DFT results

| Compound | System | Theory | Remark | net charge of the adsorbed species by Bader partitioning [e] | Change in surface work function due to the adsorbate [eV] |
|---|---|---|---|---|---|
| CF2 adsorbed on θ-TaN(0001), with a full layer of NH in the places of the next N | coverage 1.12 per nm², intact | r2SCAN+rVV10 | an idealized termination; at best metastable, as a reacted form is lower in r2SCAN+rVV10; a bond of the surface opens | 0.76 | -0.08 |